First-principles data

## MoWSSe3 (P3m1), +3% uniaxial strain along [0001], other dimensions held
GLLB-SC results
conduction-band effective mass: 0.74 m0

## K2Na3Ag3Se4 (Cm), (001) plane strained biaxially by +2%
GGA-PBE results
conduction-band effective mass: 0.25 m0

## Na3LiS4 (P-3m1), (0001) plane strained biaxially by -2.4%
GGA-PBEsol results
remark: doubtful
conduction-band effective mass: 0.50 m0

## GeSi2N4 (Pm), -1% biaxial strain in the (100) plane
GGA-PBEsol results
conduction-band effective mass: 0.41 m0

## InSc3O6 (Cm)
RPBE results
conduction-band effective mass: 0.64 m0

## Li3AuO2 (R-3c)
GGA-PBE results
conduction-band effective mass: 0.94 m0

## Ga2ScAlO6 (P1), (100) plane strained biaxially by +0.5%
GGA-PBEsol results
conduction-band effective mass: 0.34 m0

## Sc2GaAlO6 (P-6m2)
GGA-PBEsol results
conduction-band effective mass: 0.54 m0

## InGe2SbS5, two-dimensional structure, +2.4% in-plane biaxial strain
DFT-LDA results
conduction-band effective mass: 0.24 m0

## W4SSe7 (P3m1), (0001) plane strained biaxially by +1.2%
GFN1-xTB (tight binding) results
conduction-band effective mass: 0.64 m0

## SrCaTi2O6 (P4mm)
GGA-PBEsol results
remark: doubtful
conduction-band effective mass: 0.58 m0

## InGaAsP (Cm), (010) plane strained biaxially by -1%
GGA-PBEsol results
remark: doubtful: the gap is so narrow that the bands may be inverted
conduction-band effective mass: 0.04 m0